crystal; symmetry; functional; volume [Å³/atom]
rhombohedral Pb2Hg2Se3Te; #160; GGA-PBEsol; 34.6